First-principles data

SiH(NMe2)3 adsorbed on bare GaN(10-10) (coverage 1.01 per nm², reacted: split into SiC4H13N2 (on Ga and N) and C2H6N (on Ga), 1 Si-N bond opened) was studied in RPBE-D3//r²SCAN+rVV10 (remark: not checked against measurements; other products may be lower), where its reactive adsorption energy E_ads vs. gas-phase adsorbate (more negative = stronger binding) equals -3.03 eV.
Hf on La's site next to a vacancy of La in hexagonal La2O3 (P-3m1) (in its lowest form at each charge) was studied in DD-r²SCAN (remark: not checked against measurements), where its lowest principal elastic dipole moment at charge 0 (positive sign: defect expands the lattice) equals 0.7 eV, its intermediate eigenvalue of the elastic dipole tensor in charge state 0 (positive for lattice expansion) equals 4.8 eV and its largest principal value of the elastic dipole tensor in charge state 0 (positive for lattice expansion) equals 6.7 eV.
Within r²SCAN ΔSCF, a complex of a substitutional S atom and a F interstitial defect (S_Ge–F_i) in Ge (at the measured lattice, charge +1, atom: Ge with 1 F at 1.90 Å and 3 Ge at 2.46 Å, 1.9 Å from the defect) (remark: such values missed their lab check; one k-point can split like atoms by about 0.3 eV) is found to have a Ge 2p core-level shift (CLS) referenced to the ideal bulk crystal of 0.69 eV, a Ge 2p initial-state CLS vs. defect-free bulk of 0.43 eV and a final-state contribution to the Ge 2p core-level shift relative to the perfect crystal of 0.26 eV.
Within detailed balance with unit sticking on r²SCAN+rVV10//rev-vdW-DF2, Ni(dmap)2 adsorbed on Ni/Si-terminated NiSi(010) (axes b < a < c) (dmap: 1-dimethylamino-2-propoxide) (remark: the same calculation in rev-vdW-DF2 missed its lab check on binding energies; some starts fell apart, so it may be short-lived) is found to have a log10(k_des/s⁻¹) at 200 °C of -24.5, a log10(k_des/s⁻¹) at 300 °C of -17.1 and a log10(k_des/s⁻¹) at 400 °C of -12.0.
Within TASK, Hf on Ga's site near the interface of amorphous Al2O3 on β-Ga2O3(-201) (2.3 Å deep, β-Ga2O3 side of interface 1) (remark: one site in one model; shallow levels aren't counted) is found to have a stable charge across the gap of β-Ga2O3 of 1 e.
Within r²SCAN-D4//ωB97X-D3(BJ), the gas-phase ion-pair formation e⁻ + NbCl5(NHMe2) → NbCl5⁻ + HNMe2⁺ + e⁻ (remark: not checked against measurements) is found to have a 0 K thermochemical threshold energy of 6.12 eV.
the reaction (Cp)* → cyclo[CCHCHCHCH]* + H* on Al/Cu-terminated θ-CuAl2(101) was studied in rev-vdW-DF2, where its stretched C-H bond length in the TS geometry (bond breaking) equals 1.80 Å, its ν_imag of the transition state (magnitude, slab frozen) equals 1024 cm⁻¹, its q_Bader(ads) at the TS equals -1.18 e and its zero-point energy correction to the forward activation energy equals -0.18 eV.
Within r²SCAN+rVV10, the band of the symmetric Mo-F stretch of F bonded to Mo (one mode per cell) at the reacting site before the step O-MoF5* + H2O → O-MoF4(OH)* + HF (earlier: MoF6 binds at O-H and loses F as HF) on hydroxylated monoclinic HfO2(-111), with 2.3 terminal OH and 2.3 bridging OH per nm² (1.3 nm² cell) (remark: not checked against measurements; other bonds also changed, which the equation doesn't show) is found to have an IIR per cell (E ⊥ surface) of 130 km/mol.
Within DFT-r2SCAN, an O interstitial near where HfO2 meets the (0001) face of GaN (interface 1: Ga-polar GaN (0001) vs. amorphous HfO2, site 3.5 Å inside the HfO2, bonded to 3 Hf + 1 O when charged 0, to 4 Hf when charged -2) (remark: one site in one model; a metastable level in HSE06; includes a wider rearrangement of the stack; not converged with the cell's size; the same calculation in HSE06 missed its lab check) is found to have a 0/-1 CTL relative to the GaN VBM of 0.46 eV.
Within LAK on r²SCAN geometries, an O atom (bonded to 4 Zn; 3.46 Å from the defect) at interstitial H (charge -1; as a hydroxyl; nearest metals Zn at 2.6 Å, Zn at 2.6 Å, Zn at 2.6 Å, Ga at 2.7 Å and Zn at 2.7 Å) in amorphous InGaZnO_x (In/Ga/Zn molar ratio 1/3/6) (remark: such values missed their lab check; a learned potential made the glass; metals trap two of the electrons, and in HSE06 such forms are almost never as stable as charge +1; includes a lasting rearrangement of the glass; the sign means little, as η is near 1) is found to have a nuclear quadrupole coupling constant C_Q of ¹⁷O of 2.12 MHz.
an N vacancy with added F near the interface of Si3N4 on Si(001) (0.3 Å into the amorphous Si3N4 from interface 1) was studied in DFT-r2SCAN (remark: one site in one model; the carrier is trapped on other atoms nearby; the defect moves or rebonds away from this site; includes a wider rearrangement of the stack; its depth differs with its charge; not checked against measurements), where its binding energy Eb referenced to an isolated F atom, positive for a bound state, with the defect charge unchanged at 0 equals 6.97 eV.
Within rev-vdW-DF2, the band of the bend of OH bonded to In and Zn (the higher in wavenumber of 2 such; one mode per cell) at the reacting site after the step O-H* + O-AlMe2* → (O)2AlMe* + CH4 (earlier: AlMe3 monomer binds at O-H and loses Me as CH4) on a-InGaZnO4 surface at a coverage of 6.9 OH/nm² (1.2 nm² supercell) (remark: not checked against measurements; one small patch, and a learned potential made the glass; the product may have lower forms) is found to have an IIR per cell (E ⊥ surface) of 1.5 km/mol.